Computed values

## hafnium ruthenium antimonide (Hf<sub>3</sub>Ru<sub>4</sub>Sb) (#166)
LAK results
electronic DOS in a window of about ±0.2 eV centered on the Fermi energy: 0.826 states/eV per atom

## Co4As4Te3Se (R3), on the lattice of Ir4As4Te3Se
B3PW91 results
calculated minimum direct energy gap: 1.737 eV

## ordered MgGeP<sub>1.5</sub>As<sub>0.5</sub> (#5)
r²SCAN results
volume: 22.7 A^3/atom

## MgFePdPt intermetallic (#47)
PET-OMat-S (machine-learned potential) results
formation energy from the elements: -0.41 eV/atom

## copper gallium fluoride (CuGaF<sub>4</sub>) (#215), at a pressure of 4 GPa
PET-OMat-S (machine-learned potential) results
volume: 14.2 A^3/atom

## As1 Ga2 In5 P6 (#160)
SevenNet-l3i5 (machine-learned potential) results
C<sub>44</sub>: 32.63 GPa
ν<sub>VRH</sub>: 0.255
calculated Vickers hardness (empirical relation): 5.325 GPa
longitudinal sound speed in the polycrystalline material: 4.838 km s⁻¹
polycrystalline shear wave velocity: 2.776 km s⁻¹
Θ<sub>D</sub> (elastic): 312.9 K

## As1 F5 Fr2 O1 (#107), at a pressure of 4.5 GPa
r²SCAN results
volume: 18.6 A^3/atom

## MnCN<sub>2</sub> (manganese carbodiimide) (#194)
r²SCAN results
remark: not the ground state
bulk modulus B: 106 GPa